According to r2SCAN meta-GGA, an O atom (bonded to 3 In and 1 Ga; 2.87 Å from the defect) at interstitial H (charge -1; as H on metal; nearest metals Ga at 1.7 Å, In at 1.7 Å, Ga at 2.6 Å, In at 2.9 Å and In at 3.4 Å) in amorphous indium gallium oxide with an atomic In:Ga ratio of 3:1 (remark: not checked against measurements; a learned potential made the glass; usually not the lowest form at this charge; includes a lasting rearrangement of the glass; without the cell's charged background, about 0.2 eV higher per unit of positive charge; with the core hole its sign may differ) has an initial-state O 1s binding energy relative to the average for oxygen in the defect-free film of 0.04 eV and an O 1s binding energy shift in the initial-state approximation, relative to the same atom without the defect of 0.06 eV.
At the scalar-relativistic r²SCAN level, a pair of neutral He and Xe atoms in vacuum (lowest-energy spin-unrestricted solution found) shows a difference between the numbers of majority- and minority-spin electrons at 1.3 Å of 0.00, a difference between the numbers of majority- and minority-spin electrons at 1.4 Å of 0.00, a difference between the numbers of majority- and minority-spin electrons at 1.5 Å of 0.00, a difference between the numbers of majority- and minority-spin electrons at 1.6 Å of 0.00, a difference between the numbers of majority- and minority-spin electrons at 1.8 Å of 0.00 and a difference between the numbers of majority- and minority-spin electrons at 2 Å of 0.00.
According to optB88-vdW//rev-vdW-DF2, the reaction Ru(Cp)* → Ru* + (Cp)* on Ru(10-11) (remark: this method puts whole depositions too far uphill) has an energy change of the surface reaction, each species adsorbed on its own of -0.03 eV.
According to r2SCAN meta-GGA, the off-center F_Mo defect in Mo (molybdenum) (Im-3m) (supercell size: 108 sites) (remark: not checked against measurements) has a formation energy difference E_f(F_i) − E_f(this site), with any replaced atom at its bulk chemical potential of 0.39 eV.
According to rev-vdW-DF2 on r²SCAN+rVV10 geometries, the reaction Si-H + HF → Si-F + H2 of one molecule with one Si-H bond in hydrogenated amorphous silicon nitride (a-SiN:H, 20 at.% H, Si₄₄N₆₂H₂₆ supercell) (bond with the minimum transition-state energy among those sampled) (remark: barely checked against measurements; the glass is a bond-switching model; probably about 0.2 eV too low, to judge by coupled cluster on molecules) has a reaction barrier measured from the molecule's most stable state beside the bond of 1.37 eV.
According to transition-state theory on RPBE//r²SCAN+rVV10, the etch step (*Si)(*SiH)2SiH + HF(g) + NH3(g) → (*Si)(*SiH)2SiF + H2(g) + NH3(g) (HF replacing H, with NH3 as the proton's relay) on (110)-oriented silicon in which every top surface atom carries one H atom (simulation box with 1.25 nm² in-plane area) (remark: r2SCAN+rVV10 missed its lab check on barriers) has a base-10 logarithm of the first-order rate constant in s⁻¹ for reaction of the adsorbed reactant at 25 °C of -7.8, a base-10 logarithm of the first-order rate constant in s⁻¹ for reaction of the adsorbed reactant at 250 °C of 0.1 and a base-10 logarithm of the first-order rate constant in s⁻¹ for reaction of the adsorbed reactant at 600 °C of 4.3.
According to DFT (PBEsol), wurtzite-structure AlN with 8.33% of its cation sites occupied by Nd (zero stress, single Al₄₄Nd₄N₄₈ SQS, monodomain state) (remark: the same calculation in r2SCAN+rVV10 missed its lab check) has a d33 of 7.6 pm/V, a d31 of -3.3 pm/V, a d15 of -4.3 pm/V and a piezoelectric strain coefficient d33,f of a laterally clamped film, along c of 5.25 pm/V.
According to LAK on r²SCAN geometries, 3C-SiC (F-43m) with In on 0.926% of the C sites (4.5×10²⁰ cm⁻³) (periodic array of neutral dopants, at the undoped r2SCAN lattice, no spin-orbit coupling) (remark: not checked against measurements) has a total magnetization per dopant atom of 1 μ_B, a magnetic moment of the indium atom of 0.29 μ_B and a spin magnetic moment on the atoms coordinating In of 0.18 μ_B.
At the rev-vdW-DF2//r²SCAN+rVV10 level, NiCp2 adsorbed on α-cristobalite SiO2(101) with 2.4 OSiMe3 and 2.4 OH per nm² (coverage 0.61 per nm², reacted: NiC11H13 (with CH3 from the surface, on Si), 2 Ni-C bonds opened) (remark: not checked against measurements; one of several forms of this termination; other products may be lower) shows an adsorption energy of the reacted state relative to the gas-phase molecule (negative if exothermic) of -0.83 eV.
At the LAK on r²SCAN geometries level, an H atom (neighbours Zn at 1.68 Å (which has 2 O), Ga at 1.73 Å (3 O); nearest O at 2.58 and 2.59 Å) at an O vacancy holding two H (charge +1; as two H on metals; the missing O was bonded to 1 Ga and 2 Zn; nearest metals Zn at 1.8 Å, Ga at 2.2 Å, Zn at 2.5 Å, Zn at 3.3 Å and Ga at 3.7 Å) in low-density amorphous InGaZnO₄ (5.53 g/cm³) (remark: a learned potential made the glass; the structure isn't a minimum in HSE06; this form is never the stable one in HSE06) shows an isotropic hyperfine coupling a_iso(¹H) of 254 MHz, an A_min(¹H) (hyperfine principal value of smallest magnitude) of 251 MHz, an intermediate-magnitude principal value of the ¹H hyperfine tensor of 253 MHz and a largest-magnitude principal value of the ¹H hyperfine tensor of 257 MHz.
According to RPBE//r²SCAN+rVV10, the reaction SiH2* → SiH* + H* (decomposition of an adsorbed fragment; the group's H moves to a surface Ge atom that is bonded to its site) bridging neighbouring atoms of two dimers in one row (Ge and Ge) on otherwise clean Si(001)-2×1, with its top layer of Ge (2.36 nm² cell) (remark: r2SCAN+rVV10 missed its lab check on barriers; the reference surface relaxed to a lower form) has a forward activation energy of 1.21 eV and a reverse barrier height Eb,rev of 0.76 eV.
According to RPBE//rev-vdW-DF2, CHOH on the mixed aluminum/scandium-terminated Al₃Sc (111) surface (remark: the same calculation in rev-vdW-DF2 missed its lab check) has a formation energy (gas-phase references: CH₄, H₂O, H₂) of 1.87 eV.
According to r²SCAN+rVV10, a surface Al atom (bonded to 3 O, and to I of the adsorbate; 0.5 Å above the adsorbate-free surface's top heavy atom) beside reacted TiI4 (split into I3Ti (on Al and O) and I (on Al)) on bare α-Al2O3(0001) (coverage 0.73 per nm²) (remark: other products may be lower) has an Al-O bond length (min) of 1.75 Å, a max. Al-O bond distance of 1.77 Å and an aluminum–iodine bond distance to the adsorbate of 2.55 Å.
According to CCSD(T) with measured sublimation enthalpies and rev-vdW-DF2's formation energy of the solid, the reaction Rh(Me-amd)(CO)2(g) + [Al(CH3)2Cl]2(g) + 2 H2(g) → RhAl(s) + Al(Me-amd)Cl2(g) + 2 CO(g) + 4 CH4(g) (Me-amd: N,N'-dimethylacetamidinate) has an enthalpy change of the reaction at 298 K of -4.35 eV.
At the HISS level, a tin-on-zinc substitution in zinc-blende ZnS (F-43m) (μ_tot(q = +1) = 1 μB, μ_tot(q = 0) = 0 μB) (remark: such values missed their lab check) shows a 0 K emission peak width (FWHM) for capture of a CBM electron by the +1 charge state of 0.27 eV and a FWHM at 0 K of the luminescence from hole capture by a centre of charge 0 of 0.27 eV.
According to scalar-relativistic r²SCAN, a pair of neutral Ar and Ag atoms in vacuum (lowest electronic state located, positive if the negative end points away from Ag) has a dipole moment function μ(R) at R = 2 Å of -2.78 D, a dipole moment function μ(R) at R = 2.2 Å of -2.52 D, a dipole moment function μ(R) at R = 2.4 Å of -2.12 D, a dipole moment function μ(R) at R = 2.6 Å of -1.70 D, a dipole moment function μ(R) at R = 2.8 Å of -1.31 D and a dipole moment function μ(R) at R = 3 Å of -0.97 D.
At the HSE06 hybrid DFT level, a hafnium vacancy adjacent to an oxygen vacancy in monoclinic hafnium(IV) oxide (charge -1, spin 1/2, on the O site with 3 Hf at a mean 2.08 Å, about C1 symmetry, nucleus: Hf with 7 O at 2.05 to 2.23 Å, 2.19 Å from the atom with the most spin) (remark: this charge is never the stable one; the isotropic part lacks core polarization) shows an isotropic hyperfine coupling constant of ¹⁷⁷Hf of -19.1 MHz and a ¹⁷⁷Hf anisotropic hyperfine parameter b (A∥ = a + 2b) of -0.25 MHz.
According to r2SCAN meta-GGA, InAs (F-43m) with C on 3.7% of the In sites (6.6×10²⁰ cm⁻³) (periodic array of neutral dopants, at the undoped r2SCAN+rVV10 lattice, no spin-orbit coupling) (remark: not checked against measurements; its carriers are neither clearly free nor bound) has a ΔEV on doping (host-core aligned) of -0.028 eV, a retained spectral weight at the valence band maximum (VBM) of 94 % and a proportion of the VBM wavefunction residing on C of 0.2 %.
At the LC-ωPBE level, a Si dangling bond (backed by three Si, a centre of the Pb family) near the interface of Si₄O₅N₂ layer on Si(001) (0.9 Å into the Si from interface 1, total charge 0, reaction: Si• + HF → Si-F + H) (remark: one path at one site in one model; a route with other bond changes is lower; the released atom ends up bonded, not free; an end point may not be fully relaxed; more than one step, with one saddle converged; the path dips below its start; not checked against measurements) shows an activation barrier in the forward direction of 1.15 eV.
At the PBE0-D3(BJ)/SMD//B3LYP-D4 level, the splitting of the B–O bond of B(OH)F-OSi(OH)₃ (a molecular model of borosilicate glass) on reaction with H₃PO₄ in water (extra explicit waters: 3, etchant: 1 M, mechanism: associative, path: alternative to the lowest found) (remark: this method missed its lab check) shows an effective activation Gibbs energy at 25 °C (maximum rise above the lowest preceding minimum, reactants included) of 50.9 kJ/mol.
According to HISS, one added water molecule (whole or as two hydroxyls) in amorphous Ga-Zn oxide (Ga:Zn = 1:5) (remark: a learned potential made the glass; not checked against measurements, and a related check on crystals missed) has a standard deviation over sites beside voids of the energy as two hydroxyls less that as the whole molecule of 0.55 eV.
At the r2SCAN meta-GGA level, tetragonal (P42/nmc) Hf0.5Zr0.5O2 with Ge on 18.8% of the cation sites (stress-free, one quasi-random Hf13Zr13Ge6O64 cell) (remark: not checked against measurements; the tetragonal cell is distorted, and is tetragonal only on average) shows a minimum pseudocubic lattice parameter of 5.000 Å, a pseudocubic lattice parameter bpc, with apc ≤ bpc ≤ cpc of 5.049 Å and a pseudocubic long-axis length of 5.289 Å.
At the HSE06 on r²SCAN geometries level, an O atom (bonded to 2 In, 1 Ga and 1 Zn; 2.94 Å from the defect) at an O vacancy holding one H (charge +1; as H on metal; the missing O was bonded to 1 In, 1 Ga and 2 Zn; nearest metals Ga at 1.8 Å, Zn at 1.9 Å, In at 2.4 Å, Zn at 2.6 Å and Ga at 3.6 Å) in amorphous In-Ga-Zn-O (In:Ga:Zn = 1:3:2) (remark: such values missed their lab check; a learned potential made the glass; the sign means little, as η is near 1) shows an oxygen-17 quadrupolar coupling C_Q of -3.11 MHz.
At the LC-ωPBE-D3(BJ)/SMD//B3LYP-D4 with no outer waters level, the aqueous conversion of [Ga(C4H5NO4)(H2O)3]⁺ (octahedral, singlet, ligand bound by 1 amine N and 2 carboxyl O) to [Ga(C4H6NO4)(OH)(H2O)3]⁺ (octahedral, singlet, ligand bound by 1 amine N and 1 carboxyl O, protonated at carboxyl O) (balanced by liquid water; ligand, in any protonation state: iminodiacetate) (remark: not checked against measurements) shows a standard Gibbs energy change (ΔG°, 25 °C) of 45.9 kJ/mol.
According to rev-vdW-DF2, CH3 adsorbed on Si-terminated hexagonal MoSi2(10-11) has a shortest C–Si bond length between adsorbate and surface of 1.90 Å and a d(C–H) in the adsorbate of 1.10 Å.
According to r²SCAN+rVV10, (Be, Si) co-doped layered hexagonal AlN with 12.5% Be and 12.5% Si on the cation sites, layers held flat (zero external stress, random alloy modelled by one Al₃₆Be₆Si₆N₄₈ SQS) (remark: not checked against measurements) has an a-axis length of 3.223 Å and a c lattice parameter of 4.151 Å.
At the r2SCAN meta-GGA level, a gallium vacancy in beta-gallium sesquioxide (C2/m) (on Ga bonded to 4 O at 1.84 Å on average, magnetization 1 μB per cell at charge -2 and 0 μB per cell at charge -3, not the lowest-energy form at charge -2) (remark: one charge is never the lowest (negative U); other motions may carry the capture; the host also self-traps holes; such barriers missed their lab check, and real ones can be far lower) shows a Marcus-theory energy barrier to hole capture, initial charge -3 of 0.07 eV.
At the transition-state theory on r²SCAN+rVV10 level, the reaction Mo(MeCp)(CO)2(NO) → O* + C8H7MoNO2* (Mo(MeCp)(CO)2(NO) = dicarbonyl(methylcyclopentadienyl)(nitrosyl)molybdenum) at a full inhibitor layer of aniline (bound by aniline → C6H6N* + ½ H2; 2.0 per nm²), less one molecule per cell, on clean tungsten (110) surface (in-plane cell area 1.48 nm², pressure of the gas 10 Pa) (remark: not checked against measurements; with estimated vibrations) shows a log10 of the site-normalised net rate (s⁻¹) at 150 °C, parallel reactions not considered of 4.2, a log10 of the site-normalised net rate (s⁻¹) at 250 °C, parallel reactions not considered of 4.2 and a log10 of the site-normalised net rate (s⁻¹) at 350 °C, parallel reactions not considered of 4.1.
At the ωB97M-V without VV10//ωB97X-D3(BJ) level, gaseous ZnCl(OMe) (name: chloro(methoxo)zinc) (remark: not checked against measurements) shows an average static electronic dipole polarizability of 8.09 Å3.
According to LAK on r²SCAN geometries, cubic SiC (3C, F-43m) doped with 7.6×10²⁰ cm⁻³ P (1.56% of the C sites) (non-SOC calculation, ordered array of neutral impurities, host at its undoped r2SCAN lattice constants) (remark: the same calculation in HSE06 missed its lab check) has an EF − EV of 2.439 eV, a m*_opt (electrons) of 0.350 m_0 and a ħω_p of 1.73 eV.
At the r²SCAN+rVV10//rev-vdW-DF2 level, CHCHCHCHC* → CHCHCHCH* + C* on Si-terminated TiSi₂(111) in the C54 structure (remark: not checked against measurements; the surface itself rearranges) shows an energy change of the surface reaction, each species adsorbed on its own of 0.16 eV.
At the r2SCAN meta-GGA level, an extra Al atom in borosilicate glass with four B to 15 Si (averaged over the lowest-energy site in each cell) (remark: not checked against measurements; the glass is a bond-switching model) shows a (3+/+) charge transition level above the VBM of 1.48 eV and a (+/0) charge transition level above the VBM of 3.87 eV.